DFT results

Crystal, Space group, Case, Functional, Result
Hf5Ge3, P63/mcm, -, DFT (PBEsol), density 12.41 g/cm³; energy above competing phases 2 meV/atom; states at Fermi level 0.39 per eV per atom
YCu2ScTe4, P2/m, -, HSE06 hybrid DFT, lattice thermal conductivity along a at 300 K by the Boltzmann equation in HSE06 1.23 W/(m K); lattice thermal conductivity along b at 300 K by the Boltzmann equation in HSE06 2.23 W/(m K); lattice thermal conductivity along c at 300 K by the Boltzmann equation in HSE06 1.49 W/(m K); free path beyond which half of the heat is carried at 300 K by the Boltzmann equation in HSE06 30.5 nm; mean lattice thermal conductivity with one isotope of each element at 300 K by the Boltzmann equation in HSE06 1.66 W/(m K); share of the heat-carrying phonons' scattering that is by four-phonon collisions at 300 K by the Boltzmann equation in HSE06 17.0 %
Sc2CoGe2, C2/m, (20-1) face, r2SCAN meta-GGA, work function 3.32 eV
Zr2CN, R-3m, -, r2SCAN meta-GGA, volume 12.6 Å³/atom
Pr3ZrSb5, P63/mcm, -, r2SCAN meta-GGA, formation energy -1.13 eV/atom
Zn4TeSe2S, I-42m, -, r2SCAN meta-GGA, density 5.17 g/cm³; energy above competing phases 22 meV/atom; cohesive energy 2.81 eV/atom
In6WO12, R-3, -, an optimally tuned hybrid with spin-orbit coupling, calculated band gap 4.07 eV
RaZn2O3, Immm, (110) face, r2SCAN meta-GGA, surface energy 0.76 J/m2